{"formula": "ZnPdF6", "sg": "R-3", "case": "Li_Zn defect, at the chemical potential limit most favorable to the defect", "xc": "r²SCAN with HSE06 band edges", "remark": "further charges may be stable", "E_f(q = 0, EF = E_VBM) [eV]": 1.64, "E_f(q = -1, EF = E_VBM) [eV]": 2.76}
{"formula": "bytízite (Cu3SbSe3)", "case": "Mg_Cu defect, position 8d, fractional coordinates 0.1, 0.05, 0.23, growth limit with the lowest E_form for this defect", "xc": "r²SCAN with HSE06 band edges", "E_f(q = +1, EF = E_VBM) [eV]": 0.33, "E_f(q = -1, EF = E_VBM) [eV]": 2.62}
{"formula": "langasite-type Ca3Al3NbSi2O14", "case": "N_O defect, 6g site at (0.09, 0.23, 0.76), under growth conditions most favorable to the defect", "xc": "r²SCAN with HSE06 band edges", "E_f(q = +3, EF = E_VBM) [eV]": -2.27, "E_f(q = +2, EF = E_VBM) [eV]": -1.17, "E_f(q = 0, EF = E_VBM) [eV]": 2.80, "E_f(q = -1, EF = E_VBM) [eV]": 5.04}
{"formula": "CuZn2InSe4", "sg": "I-42m", "case": "Mg_Cu defect, at the chemical potential limit most favorable to the defect", "xc": "r²SCAN with HSE06 band edges", "E_f(q = +1, EF = E_VBM) [eV]": -0.62, "E_f(q = 0, EF = E_VBM) [eV]": 0.80}